First-principles data

1. Ag5Pd4 (C2/m), +1.5% biaxial (001) strain at constant perpendicular cell length: PBEsol D(E) averaged from about 0.2 eV below to about 0.2 eV above EF 0.371 states/eV per atom, strain energy 7.028 meV atom⁻¹, mean in-plane normal stress in the tension-positive convention 4.621 GPa
2. SnSrS3 (Pm-3m): SCAN D(E) averaged from about 0.2 eV below to about 0.2 eV above EF 0.404 states/eV per atom